Computed values

monoclinic ordered TiTa0.5Nb0.5Si4 [Cm], neutral Si vacancy (site 5 of 6), 24-atom cell | PBEsol | density of states within about 0.4 eV of the Fermi level 0.305 states/eV per atom
hexagonal Be4MnRu [P6_3mc] | PBEsol | density of states within about 0.4 eV of the Fermi level 0.419 states/eV per atom | spin polarisation near the Fermi level 40.64 % | largest spin moment on one atom 2.465 μB
Sc2AgTiN4 [P-6m2], neutral Ti vacancy, 32-atom cell | PBEsol | density of states within about 0.4 eV of the Fermi level 0.311 states/eV per atom
trigonal TiMo3Se3Te5 [P3m1] | LDA | density of states within about 0.4 eV of the Fermi level 0.298 states/eV per atom
Hf2ZrC2N [C2/m] | WC | density of states within about 0.4 eV of the Fermi level 0.210 states/eV per atom
hexagonal NbWS4 [P-6m2], neutral S vacancy (next to 3 Nb), 24-atom cell | optB88-vdW | density of states within about 0.4 eV of the Fermi level 0.288 states/eV per atom
monoclinic NbW3S8 [Cm] | r²SCAN | density of states within about 0.4 eV of the Fermi level 0.286 states/eV per atom
rhombohedral Ni3Al4 [R-3m], Au-on-Ni substitution (next to 3 Al and 9 Ni), 16.7% Au | PBEsol | density of states within about 0.4 eV of the Fermi level 0.515 states/eV per atom